{"compound": "tin on the silicon site near the SiO2/Si3N4 interface", "system": "a-SiO2 side, 1.2 Å from interface 2, local coordination 1 N + 3 O", "method": "HISS", "remark": "one site in one model; shallow levels aren't counted", "stable charge with the Fermi level at the VBM of amorphous Si3N4 [e]": 0.00, "stable charge with the Fermi level at the CBM of amorphous Si3N4 [e]": -2}
{"compound": "interstitial H near the interface of amorphous Al2O3 on amorphous Si3N4", "system": "4.6 Å into the amorphous Al2O3 from interface 1, bonded to 1 O at charge +1, bonded to 1 Al at charge -1", "method": "HSE06 hybrid DFT", "remark": "one site in one model; shallow levels aren't counted; its depth differs with its charge", "stable charge with the Fermi level at the VBM of amorphous Si3N4 [e]": 1, "stable charge with the Fermi level at the CBM of amorphous Si3N4 [e]": -1}